Crystal  Case  Functional  Remark  Defect-pair binding energy with a neighbouring V_Nb (positive: attractive, negative: repulsive) [eV]  Vacancy exchange barrier with a neighboring Nb vacancy [eV]
Hf on Nb's site in amorphous Ni60Nb40  mean over sites  RPBE on r2SCAN geometries  not checked against measurements; a learned potential made the glass; only 2 sites gave a value; sites were chosen for an easy hop of the host's atom  0.12  0.53